formula & system & theory & remark & initial-state ΔBE(O 1s) vs. the O mean in the defect-free film [eV] \\
\hline
amorphous InGaZnO4 (cooled at 270 K/ps) & O atom (neighbours Ga at 1.89 Å (which has 4 O), Zn at 1.99 Å (4 O), Zn at 2.02 Å (4 O), Ga at 2.08 Å (5 O)), defect-free, quenched sample 8 & r2SCAN meta-GGA & not checked against measurements; a learned potential made the glass & 0.24 \\